initially clean Si(100)-p(2×2) buckled-dimer surface with F at a coverage of 13.5 × 10¹⁴ cm⁻², one impact of a neutral 25 eV Kr atom, vertical incidence, aimed 0.1 Å from the highest Si, line passing 1.30 Å from an F at z = +0.8 Å and 1.50 Å from an F at z = +0.6 Å (z up from the top), slab 0 K by r2SCAN molecular dynamics (remark: one trajectory, not a mean) => closest approach of the projectile to any F atom 2.00 Å, closest approach of the projectile to any Si atom 1.75 Å, greatest recoil energy of any of the slab's Si atoms 7.07 eV, greatest recoil energy of any of the slab's F atoms 3.29 eV